Calculated properties

Compound, Space group, Case, Functional, Remark, Result
(100)-oriented tetragonal Ti₄CoCu₃ surface, No. 107, 8.6 Å thick, DFT (PBEsol), -, average DOS within approximately ±0.2 eV of the Fermi level 0.861 states/eV per atom
tetragonal ordered Sn₀.₁₂₅Ge₀.₂₅Si₀.₆₂₅, No. 111, "neutral Sn self-interstitial (Snᵢ), relative to the pure elements, supercell of 32 atoms", DFT (PBEsol), doubtful: a label or description may not fit the structure that was computed, E_form 3.5 eV